Formula & Space group & System & Method & Computed band gap [eV] \\
\hline
Be2C & Fm-3m & - & sX-LDA & 1.6 \\
rhombohedral Co4FeGa3 & R-3m, no. 166 & -3% biaxial strain in the (0001) plane & r2SCAN meta-GGA & 0.0 \\